Task: estimate the r2SCAN molecular dynamics result for the recoil ejection of HfF from the surface of (1̄11) facet of monoclinic HfO₂, bare before replacement of O by 2 F at 0.8 nm⁻² (single trajectory, E_recoil = 22.75 eV, HfF with its bridging ligands kicked collectively along the outward normal, 6 Hf–O + 2 F–Hf bonds to the surface, Hf depth 1.59 Å below the top atom, cell area 1.31 nm², 0 K, leaving fragment = kicked atoms + ligands still attached − any lost) (remark: may be off, as the trajectory didn't conserve energy well).
Answer: E⊥ of the departing fragment at 12.67 fs 20.84 eV, E⊥ of the departing fragment at 22.8 fs 18.30 eV, E⊥ of the departing fragment at 35.78 fs 14.93 eV, E⊥ of the departing fragment at 49.22 fs 12.00 eV, E⊥ of the departing fragment at 64.9 fs 9.76 eV and E⊥ of the departing fragment at 82.01 fs 7.30 eV

Task: estimate the r2SCAN molecular dynamics result for the recoil ejection of Br from the surface of initially bare Al(110), then modified (added Br: 17.8 per nm²) (kick along the outward normal to the Br atom, which has 1 Br-Al bond to the surface and is outermost, 0.90 nm² cell at 0 K, one trajectory after a recoil of 5.424 eV, the departing fragment being the kicked atoms with any ligands that hung on them, less any that have broken away).
Answer: E⊥ of the departing fragment at 15.4 fs 4.80 eV, E⊥ of the departing fragment at 32.02 fs 3.72 eV, E⊥ of the departing fragment at 47.72 fs 2.78 eV, E⊥ of the departing fragment at 69.84 fs 1.72 eV, E⊥ of the departing fragment at 99.27 fs 0.72 eV and E⊥ of the departing fragment at 141.59 fs 1.47 eV